LDA run on (Al + Sb)-doped rutile TiO2 (8-f.u. cell, Ti sites substituted with 4 Al and 4 Sb), most favorable arrangement found, cell and ions relaxed, space group P-421m, axes referred to ideal rutile, a ≤ b (remark: not checked against measurements) finished: cell parameter a = 4.511 Å, b = 4.511 Å, c = 2.974 Å, Vf.u. = 30.26 Å^3
r²SCAN run on rock salt GaN with Lu on 4.17% of the cation sites, stress-free, one quasi-random Ga46Lu2N48 cell (remark: not checked against measurements) finished: unit-cell parameter a = 4.247 Å
r2SCAN+rVV10 run on Al0.75Sc0.25N in the flat-layer P6_3/mmc-type hexagonal structure (planarity imposed), 8.33% of cation sites occupied by La, in-plane lattice fixed to that of wurtzite (0001) at +2% biaxial strain, one Al32Sc12La4N48 special quasirandom structure (remark: not checked against measurements) finished: unit-cell parameter a = 3.358 Å, lattice parameter c = 4.578 Å
r2SCAN+rVV10 run on wurtzite AlN with Mg on 25% of the cation sites and Zr on 25% of the cation sites, stress-free, one quasi-random Al24Mg12Zr12N48 cell (remark: not checked against measurements) finished: unit-cell parameter a = 3.330 Å, lattice parameter c = 5.005 Å